{"formula": "Na4CoO4", "sg": "P-1", "case": "(10-1) slab, Na termination above NaO, from the bulk band edges", "xc": "HSE06", "E_vac − E_CBM [eV]": 1.81}
{"formula": "WO3", "sg": "P4/nmm", "case": "(001) surface, ending in half a plane of O over W, from the bulk band edges", "expt.": "WO3 (P21/c): electron affinity = 6.4 eV", "xc": "HSE06", "E_vac − E_CBM [eV]": 6.85}
{"formula": "Bi2Al4O9", "sg": "Pbam", "case": "(010) surface, ending in Bi (out of BiAl) over 2 O, Al (out of BiAl), O, O, Al2O, O, O, BiAl, 2 O, 2 O, BiAl and O, from the bulk band edges", "xc": "r2SCAN", "E_vac − E_CBM [eV]": 2.53}
{"formula": "LiH2AsO4", "sg": "Pna2_1", "case": "(100) slab, H (out of LiH2) termination above O, O, As, 2 O, LiH2, LiH (out of LiH2) and O, from the bulk band edges", "xc": "r2SCAN", "E_vac − E_CBM [eV]": 2.88}
{"formula": "Na3VOS3", "sg": "Cmc2_1", "case": "(100) slab, Na termination above S, from the bulk band edges", "xc": "HSE06", "E_vac − E_CBM [eV]": 3.09}
{"formula": "NdNiB5O10", "sg": "P2_1/c", "case": "(010) slab, half a plane of O termination above 2 B (out of NiB2O2), O, BO (out of BO2), O (out of BO2), NiO2 (out of NiB2O2), O, half a plane of O, NdB2, O, O, O, O, NdB2, 2 O, O, NiB2O2, O, BO2 and BO2, from the bulk band edges", "xc": "r2SCAN+U", "remark": "4f levels left out", "E_vac − E_CBM [eV]": 3.37}
{"formula": "KTi2H2F11", "sg": "P-1", "case": "(001) slab, F termination above K, from the bulk band edges", "xc": "r2SCAN", "E_vac − E_CBM [eV]": 4.73}
{"formula": "Sr6Bi2AsP", "sg": "P21/c", "case": "(001) surface, ending in half a plane of Sr2Bi2 over 2 Sr, from the bulk band edges", "xc": "HSE06", "E_vac − E_CBM [eV]": 2.79}
{"formula": "C18H36La2O18S6", "sg": "P-1", "case": "(1-11) surface, ending in HO (out of CH3O2S) over 2 H, C, CH, O, HOS, CO, CH2OS (out of CH3O2S) and H, from the bulk band edges", "xc": "HSE06", "E_vac − E_CBM [eV]": 1.23}
{"formula": "Ti3Sn5S12", "sg": "Pm", "case": "(001) surface, ending in S over Sn, from the bulk band edges", "xc": "HSE06", "E_vac − E_CBM [eV]": 4.64}
{"formula": "Ba7Nb(BO3)6", "sg": "R-3", "case": "(10-10) slab, 2 O termination above BaB2O, from the bulk band edges", "xc": "r2SCAN", "E_vac − E_CBM [eV]": 1.17}
{"formula": "C8H18Cu3N12O6S2", "sg": "P-1", "case": "(001) slab, H termination above H, H, C and N, from the bulk band edges", "xc": "HSE06", "E_vac − E_CBM [eV]": 3.21}
{"formula": "vacancy-ordered double perovskite Cs2TeCl6", "case": "(110) slab, half a plane of Cl termination above Cs2TeCl2, from the bulk band edges", "xc": "r2SCAN+rVV10", "E_vac − E_CBM [eV]": 3.89}
{"formula": "ordered CdSe0.25S0.75", "sg": "R3m", "case": "(10-116) slab, Cd4SeS3 termination above Cd4SeS3, from the bulk band edges", "xc": "r2SCAN+rVV10", "E_vac − E_CBM [eV]": 4.84}
{"formula": "K2MoOCl5", "sg": "Pnma", "case": "(100) slab, half a plane of O2Cl2 termination above Mo, 2 Cl, 2 K, Cl, 2 Cl, Cl, 2 K, 2 Cl, Mo and O2Cl2, from the bulk band edges", "xc": "HSE06", "E_vac − E_CBM [eV]": 4.36}
{"formula": "Ba3Sb4", "sg": "Fdd2", "case": "(130) slab, Sb termination above Sb and 3 Ba, from the bulk band edges", "xc": "HSE06", "E_vac − E_CBM [eV]": 3.17}
{"formula": "Lu2Cu(SO4)2(TeO3)2", "sg": "P-1", "case": "(010) slab, O termination above 2 O, from the bulk band edges", "xc": "r2SCAN", "E_vac − E_CBM [eV]": 4.83}
{"formula": "B-type Y2O3", "case": "(100) slab, YO termination above O, from the bulk band edges", "expt.": "Y2O3 (Ia-3): electron affinity = 1.84 eV", "xc": "HSE06", "E_vac − E_CBM [eV]": -0.28}
{"formula": "BaS3", "sg": "P-42_1m", "case": "(001) slab, 2 S termination above S, from the bulk band edges", "xc": "r2SCAN+rVV10", "E_vac − E_CBM [eV]": 4.33}
{"formula": "KNdGeS4", "sg": "P2_1", "case": "(001) slab, K termination above S, from the bulk band edges", "xc": "HSE06", "remark": "4f levels left out", "E_vac − E_CBM [eV]": 1.54}
{"formula": "Cd4Te2SeS", "sg": "I-42m", "case": "(110) slab, Cd2Te2 termination above Cd2SeS, from the bulk band edges", "xc": "HSE06", "E_vac − E_CBM [eV]": 4.67}
{"formula": "ivsite (Na3(HSO4)(SO4))", "case": "(010) slab, half a plane of Na termination above O, from the bulk band edges", "xc": "HSE06", "E_vac − E_CBM [eV]": -0.99}
{"formula": "Ba3ZrS5", "sg": "I4/mcm", "case": "(110) slab, BaS2 termination above Ba2Zr2S4, from the bulk band edges", "xc": "HSE06", "E_vac − E_CBM [eV]": 2.53}
{"formula": "Sr3ZnNb2O9", "sg": "P-3m1", "case": "(01-11) surface, ending in SrO (out of Sr3O3) over ZnNb2O6, from the bulk band edges", "xc": "r2SCAN", "E_vac − E_CBM [eV]": 1.45}